When ordered BeSe0.5S0.5 (P6_3mc) is calculated with HSE06 with spin-orbit coupling where it matters, at 300 K, the m*_DOS,h (HSE06) is 0.61 m_e.
We ran HSE06 with spin-orbit coupling where it matters, at 300 K on ordered Cd0.25Zn0.75Se0.25S0.75 (Cm) (carriers: holes) and found that its m*_DOS,h (HSE06) is 0.83 m_e.